A (100)-oriented surface of GeSi2 [P2_1/m, monoclinic] (H-terminated 11.0 Å slab) was studied in DFT (PBEsol), where its surface energy relative to the bulk and H2 molecules equals 0.579 J/m². Si_Al (site 1 of 4) in SrLa3Al8 intermetallic [P3m1, trigonal] (1/24 substitution) was studied in DFT (PBEsol), where its density of states within about 0.4 eV of the Fermi level equals 0.591 states/eV per atom. W_Ti in LiNbO3-type zinc metatitanate (1/8 substitution) was studied in DFT (PBEsol), where its net spin moment of the cell equals 1.998 μB. Within DFT (PBEsol), a (11-20)-oriented surface of ordered Sr0.5Ca0.5AuZn [P-3m1, trigonal] (film thickness 6.8 Å) is found to have a surface energy of 0.9 J/m2. Within EAM (force field), MoPd5 [P-62m] is found to have a shear modulus (Hill average) of 37.82 GPa, a Young's modulus (Hill average) of 105.3 GPa, an elastic constant C11 of 218.9 GPa, an elastic constant C12 of 148.6 GPa, an elastic constant C13 of 115.5 GPa and an elastic constant C33 of 279.0 GPa. A sheet of lithium scandium iodide LiScI4 [C2/m, monoclinic] (4 layers thick) was studied in HSE06+D3, where its calculated band gap equals 2.6 eV. Within HSE06 hybrid DFT, Sn substituting for Ir in Mo3Ir [Pm-3n] (1 in 8) is found to have a substitution energy of 0.6 eV. Neutral V_S (site 2 of 6) in Ti2Sn3S6Se4 [P3m1, trigonal] (45 atoms per supercell, pure elements as reference) was studied in HSE06+D3(BJ) (remark: doubtful: it includes the strain energy of another functional's geometry), where its formation energy equals 2.6 eV. A (100)-oriented surface of Mg2LaPt2 intermetallic [I4/mmm, tetragonal] (film thickness 10.2 Å) was studied in r2SCAN+SOC (remark: doubtful: it includes the strain energy of another functional's geometry), where its surface energy equals 1.1 J/m2. Within HSE06 hybrid DFT, neutral V_W in W2Mo13 intermetallic [P-1, triclinic] (30-atom simulation cell) is found to have a density of states within about 0.4 eV of the Fermi level of 0.484 states/eV per atom. A (100)-oriented surface of Zr2TiGeO8 [Cmmm, orthorhombic] (film thickness 9.9 Å) was studied in r2SCAN+D3(BJ), where its electron affinity equals 6.3 eV. Neutral V_As (next to 4 Ga) in ordered In0.25Ga0.75P0.5As0.5 [Pmm2, orthorhombic] (32 atoms per supercell, pure elements as reference) was studied in DFT (PBEsol), where its formation energy equals 3.2 eV.